{"formula": "pristine wurtzite ZnO(10-10)", "case": "Cl atom (in ClMoO2; bonded to Mo, and to Zn of the surface) of reacted MoO2Cl2 (split into ClMoO2 (on O and Zn) and Cl (on Zn)), coverage 0.75 × 10¹⁴ cm⁻²", "xc": "HSE06 ΔSCF on r²SCAN+rVV10 geometries", "remark": "not checked against measurements; other products may be lower", "Cl 2p3/2 core-electron binding energy shift (ΔCEBE) relative to Cl bound to Mo in an isolated MoO2Cl2 molecule [eV]": -2.69}
{"formula": "hydroxylated anatase TiO2(001), with 4.7 terminal OH per nm²", "case": "Cl atom (bonded to Mo) of intact adsorbed MoO2Cl2, coverage 0.78 per nm²", "xc": "HSE06 ΔSCF on r²SCAN+rVV10 geometries", "remark": "not checked against measurements; the real surface's full reconstruction is left out", "Cl 2p3/2 core-electron binding energy shift (ΔCEBE) relative to Cl bound to Mo in an isolated MoO2Cl2 molecule [eV]": -1.49}
{"formula": "O(2×2)/Ru(0001) surface with hcp-site O at 1/4 ML coverage", "case": "Cl atom (bonded to P; one of 3 alike) of intact adsorbed PCl3, coverage 0.99 × 10¹⁴ cm⁻²", "xc": "RPBE ΔSCF on r²SCAN+rVV10 geometries", "remark": "not checked against measurements; at best metastable, as a reacted form is lower", "ΔBE(Cl 2p3/2) vs. Cl bonded to P in PCl3(g) (adsorbate-free surface work function Φ added) [eV]": -2.25}
{"formula": "W(110)-(2×1) with 0.5 ML of O in threefold hollow sites", "case": "Cl atom (in Cl3Hf; bonded to Hf, and to W of the surface) of reacted HfCl4 (split into Cl3Hf (on O and W) and Cl (on W)), coverage 0.88 × 10¹⁴ cm⁻²", "xc": "r²SCAN ΔSCF on r²SCAN+rVV10 geometries", "remark": "not checked against measurements; other products may be lower", "ΔBE(Cl 2p3/2) vs. Cl bonded to Hf in HfCl4(g) (adsorbate-free surface work function Φ added) [eV]": -2.03, "Cl 2p3/2 BE shift, initial-state part (adsorbate-free surface WF added, reference: Cl bonded to Hf in gas-phase HfCl4) [eV]": 0.46, "electronic relaxation part of the work-function-corrected chlorine 2p3/2 XPS shift vs. Cl attached to Hf in HfCl4 vapour (Φ of the adsorbate-free surface added) [eV]": -2.49}
{"formula": "SiO2 (amorphous, 4.1 surface OH per nm²)", "case": "Cl atom (in a molecule with no bond to the surface; bonded to W; one of 6 alike) of intact adsorbed WCl6, coverage 0.69 × 10¹⁴ cm⁻²", "xc": "HSE06 ΔSCF on r²SCAN+rVV10 geometries", "remark": "not checked against measurements; one small patch, and a learned potential made the glass; the surface is metastable, as it has a lower form; less sure, as electrons probably drifted into a level that the hole pulls down", "Cl 2p3/2 core-electron binding energy shift (ΔCEBE) relative to Cl bound to W in an isolated WCl6 molecule [eV]": -0.39}
{"formula": "bare α-Al2O3(0001)", "case": "Cl atom (bonded to Al of the surface) of reacted SiMe2Cl2 (split into C2H6ClSi (on O) and Cl (on Al)), coverage 0.73 per nm²", "xc": "PBEsol ΔSCF on r²SCAN+rVV10 geometries", "remark": "not checked against measurements; other products may be lower", "core-level Cl 2p3/2 binding-energy shift (relative to Cl bonded to Si in gaseous SiMe2Cl2) [eV]": -2.69}
{"formula": "ZrO2(001) (monoclinic, clean surface)", "case": "Cl atom (bonded to 2 Zr of the surface) of reacted SiMe3Cl (split into C3H9Si (on O) and Cl (on Zr)), coverage 0.93 × 10¹⁴ cm⁻²", "xc": "HSE06 ΔSCF on r²SCAN+rVV10 geometries", "remark": "not checked against measurements; the surface is metastable, as it has a lower form; other products may be lower", "Cl 2p3/2 binding energy shift relative to Cl bonded to Si in gas-phase trimethylchlorosilane [eV]": -1.16}
{"formula": "hydroxylated monoclinic HfO2(-111), with 2.3 terminal OH and 2.3 bridging OH per nm²", "case": "Cl atom (bonded to Ta; Cl-Ta 2.32 Å; one of 2 alike) of intact adsorbed TaCl5, coverage 0.76 per nm²", "xc": "HSE06 ΔSCF on r²SCAN+rVV10 geometries", "remark": "not checked against measurements; a bond of the surface opens", "Cl 2p3/2 binding energy shift with respect to the mean Cl bonded to Ta in the free TaCl5 molecule (5 atoms) [eV]": -1.89}
{"formula": "AlN(0001), with three F for every four top Al atoms", "case": "Cl atom (in ClH2Si; bonded to Si, and to Al of the surface) of reacted SiH2Cl2 (split into ClH2Si (on Al and F) and Cl (on Al)), coverage 1.00 per nm²", "xc": "r²SCAN ΔSCF on r²SCAN+rVV10 geometries", "remark": "not checked against measurements; the slab has an unscreened polarization field; other products may be lower", "Cl 2p3/2 core-electron binding energy shift (ΔCEBE) relative to Cl bound to Si in an isolated SiH2Cl2 molecule [eV]": 0.66, "initial-state component of the Cl 2p3/2 binding energy shift with respect to Cl bound to Si in gaseous SiH2Cl2 [eV]": 2.05, "final-state relaxation contribution to the Cl 2p3/2 chemical shift from chlorine bonded to silicon in the free SiH2Cl2 molecule [eV]": -1.39}
{"formula": "pristine NiSi(010) in the Pnma setting with b as the smallest lattice parameter", "case": "Cl atom (in Cl4W; bonded to W, and to Ni of the surface; Cl-W 2.31 Å, Cl-surface Ni 2.29 Å) of reacted WCl5 (split into Cl4W (on Ni and Si) and Cl (on Si)), coverage 0.89 × 10¹⁴ cm⁻²", "xc": "PBEsol ΔSCF on r²SCAN+rVV10 geometries", "remark": "not checked against measurements; the thin slab distorts; the surface is metastable, as it has a lower form; other products may be lower", "ΔBE(Cl 2p3/2) vs. Cl bonded to H in HCl(g) (adsorbate-free surface work function Φ added) [eV]": -3.49}
{"formula": "clean TiN(100) slab", "case": "Cl atom (bonded to W) of intact adsorbed WCl5, coverage 0.86 × 10¹⁴ cm⁻²", "xc": "RPBE ΔSCF on r²SCAN+rVV10 geometries", "remark": "not checked against measurements; a charge-transfer final state, so the main line may lie higher", "ΔBE(Cl 2p3/2) vs. Cl bonded to H in HCl(g) (adsorbate-free surface work function Φ added) [eV]": -6.97}
{"formula": "Si(100)-(2×1):F with F–Si–Si–F dimers", "case": "Cl atom (bonded to Al; Cl-Al 2.12 Å; one of 2 alike) of intact adsorbed AlCl3, coverage 0.85 × 10¹⁴ cm⁻²", "xc": "r²SCAN ΔSCF on r²SCAN+rVV10 geometries", "remark": "not checked against measurements; at best metastable, as a reacted form is lower", "Cl 2p3/2 core-electron binding energy shift (ΔCEBE) relative to Cl bound to Al in an isolated AlCl3 molecule [eV]": -1.48, "initial-state component of the Cl 2p3/2 binding energy shift with respect to Cl bound to Al in gaseous AlCl3 [eV]": 0.32, "final-state relaxation contribution to the Cl 2p3/2 chemical shift from chlorine bonded to aluminum in the free AlCl3 molecule [eV]": -1.80}
{"formula": "p(2×2)-O/Ir(111) (0.25 ML, fcc hollow)", "case": "Cl atom (bonded to Ir of the surface) of reacted SOCl2 (split into ClOS (on Ir and O) and Cl (on Ir)), coverage 0.98 × 10¹⁴ cm⁻²", "xc": "RPBE ΔSCF on r²SCAN+rVV10 geometries", "remark": "not checked against measurements; other products may be lower", "ΔBE(Cl 2p3/2) vs. Cl bonded to S in SOCl2(g) (adsorbate-free surface work function Φ added) [eV]": -3.24}
{"formula": "clean β-Ga2O3(010) surface", "case": "Cl atom (bonded to Mo, and to Ga of the surface; one of 2 alike) of intact adsorbed MoO2Cl2, coverage 0.73 × 10¹⁴ cm⁻²", "xc": "r²SCAN ΔSCF on r²SCAN+rVV10 geometries", "remark": "not checked against measurements; the surface is metastable, as it has a lower form; at best metastable, as a reacted form is lower", "Cl 2p3/2 core-electron binding energy shift (ΔCEBE) relative to Cl bound to Mo in an isolated MoO2Cl2 molecule [eV]": -1.92, "initial-state component of the Cl 2p3/2 binding energy shift with respect to Cl bound to Mo in gaseous MoO2Cl2 [eV]": -0.56, "final-state relaxation contribution to the Cl 2p3/2 chemical shift from chlorine bonded to molybdenum in the free MoO2Cl2 molecule [eV]": -1.36}
{"formula": "Ge(100)-(2×1):H with H–Ge–Ge–H dimers", "case": "Cl atom (bonded to Hf; one of 4 alike) of intact adsorbed HfCl4, coverage 0.78 × 10¹⁴ cm⁻²", "xc": "PBEsol ΔSCF on r²SCAN+rVV10 geometries", "remark": "not checked against measurements", "Cl 2p3/2 core-electron binding energy shift (ΔCEBE) relative to Cl bound to Hf in an isolated HfCl4 molecule [eV]": -1.89}